monoclinic Ge2PdPt3Si2 in #6; GGA-PBEsol; volume: 15.5 Å³ per atom
trigonal AlCCrTa in #164, at 10 gigapascals; r²SCAN; theoretical bandgap energy: 0.00 eV
Co3Ag3Sn2 in R3m; MACE-MPA-0 (machine-learned potential); volume: 17.5 Å³ per atom
InGa6AlN8 in Cm, +3% uniaxial strain along [100], other dimensions held; GGA-PBEsol; mean NN distance: 1.960 Å; distance from gallium to the closest atom in its first coordination shell: 1.921 Å; first-shell Ga bond distance (max.): 2.045 Å
α-cesium fluorosulfite; GGA-PBEsol; theoretical minimum direct band gap: 4.666 eV
rhombohedral HfNb in #166; GGA-PBEsol; formation energy: 0.23 eV per atom
SrLaGaO4 in I4mm, -1.5% biaxial strain in the (110) plane; vdW-DF-cx; strain energy Es: 5.738 meV atom⁻¹; half-trace of the in-plane stress tensor (compression negative): -4.665 GPa
B2 AuZn in #221; MACE-MPA-0 (machine-learned potential); formation energy: -0.21 eV per atom [experiment: formation enthalpy = -46.1 kJ/mol (298 K)]